First-principles data

PtNi4CuAl4 in No. 38, (010) slab, 7.6 Å thick by DFT-PBEsol -> density of states within about 0.2 eV of the Fermi level 0.573 states/eV per atom
ScVO4 in No. 13 by DFT-r2SCAN -> lattice constant a 4.750 Å, lattice constant b 5.249 Å, lattice constant c 4.947 Å, density 4.338 g/cm³, mean distance to the nearest neighbour 1.822 Å, β of the conventional cell 96.97 °; vs experimental value: ScVO4 (I41/amd): density = 3600 kg/m³
CuRu2PtZn in No. 15 by r²SCAN-L (remark: doubtful: it includes the strain energy of another functional's geometry) -> formation energy 0.07 eV per atom
YNiZn3 in P21/m by PET-OMat-S (machine-learned potential) (remark: without LO-TO splitting) -> highest zone-center phonon 238 cm⁻¹
LiEuPSe4 in Ama2 by TM -> density of states within about 0.4 eV of the Fermi level 1.256 states/eV per atom, spin polarisation near the Fermi level 95.79 %, largest spin moment on one atom 6.475 μB
Ca2TiO4 in No. 70, neutral missing Ca atom, 28 atoms per supercell by r²SCAN+rVV10 -> net spin moment of the cell 2 μB, largest spin moment on one atom 0.365 μB
GaSe2 in P-1, sheet, 4 layers by rVV10 (remark: doubtful) -> hole mass (harmonic mean over directions) 1.770 m_e
Sr2ZrAlO6 in No. 225, neutral Sr antisite on the Zr site, 40-atom cell, chemical potentials of the pure elements by r²SCAN+SOC -> formation energy 10.14 eV
kermesite (Sb2OS2) in No. 2 by BLYP+D3 -> electron effective mass 0.42 electron masses
Pb4Cd2Se3Te3 in No. 8, substitutional In impurity at the Pb site (site 2 of 4), 1 of 12 replaced by DFT-PBEsol -> substitution energy 0.33 eV
RuIr3Co, (001) film, thickness: approx. 10 Å, indexing: ordered cell by PBEsol+DMFT -> largest lasting moment of a d shell in the paramagnet 0.539 μB, largest instantaneous moment of a d shell 1.637 μB, mass enhancement of the quasiparticles 1.387
Sr7CaSb2As2 in Immm, close pair by MS-PBEl (remark: doubtful: it includes the strain energy of another functional's geometry) -> interaction energy of the pair (negative for attraction) -0.023 eV
Sn7Ge2Si5 in No. 44 by DFT-HSE06 -> density of states within about 0.4 eV of the Fermi level 0.056 states/eV per atom
Sn3PtS8 in No. 164 by rVV10 -> elastic constant C33 33.86 GPa, elastic constant C44 12.55 GPa, highest zone-centre vibration of the computed cell 311.6 cm⁻¹, energy of mixing from SnS2 and PtS2 in the P-3m1 structure -19.88 meV/atom, Poisson's ratio (Hill average) 0.252
layered perovskite Sr2TiO4, substitutional K impurity at the Sr site, 1 of 10 replaced by LDA+U (remark: doubtful: the moment doesn't fit the electron count, so bands are partly filled on this k-mesh) -> net spin moment of the cell 0.704 μB, largest spin moment on one atom 0.071 μB
YSe2 in No. 2 by DFT-HSE06 -> bulk modulus 62 GPa
TiW7 in No. 229, neutral missing W atom (next to 8 W), 32 atoms per supercell by DFT-r2SCAN -> mean outward shift of the defect site's first shell of neighbours -0.041 Å, largest shift of a host atom 0.041 Å
Hf2WGa2 in No. 127, (100) slab, 13.8 Å thick by r²SCAN+rVV10 -> work function 4.25 eV
Co3In2O8 in No. 12, (110) slab, 4.9 Å thick by DFT-r2SCAN -> surface energy 1.37 J/m²
Ba3Ti2MnO9 in No. 164 by EV93 -> theoretical widest gap near the Fermi level 1.560 eV, theoretical gap between filled and empty levels 1.560 eV
Al4P2AsSb in No. 82, neutral Al antisite on the As site, 40-atom cell, chemical potentials of the pure elements by DFT-PBEsol -> formation energy 3.39 eV
Ta2CN in No. 164, neutral missing C atom, 32 atoms per supercell by DFT-PBEsol -> density of states within about 0.4 eV of the Fermi level 0.436 states/eV per atom
BaCuBSe3 in No. 12, (001) slab, 14.1 Å thick by PET-OMat-S (machine-learned potential) -> surface energy 0.08 J/m²
TaPt2S3Se3 in P3m1, neutral Ta vacancy, 36-atom cell by r²SCAN+D3(BJ) -> mean outward shift of the defect site's first shell of neighbours -0.014 Å, largest shift of a host atom 0.115 Å